Computed values

When hafnium nickel platinum silicide (Hf4NiPtSi6) in Fmm2, no. 42 is calculated with WC (remark: doubtful: it includes the strain energy of another functional's geometry), the alloy formation enthalpy from the Fmmm parent compounds Hf2NiSi3 and Hf2PtSi3 is 1.567 meV atom⁻¹.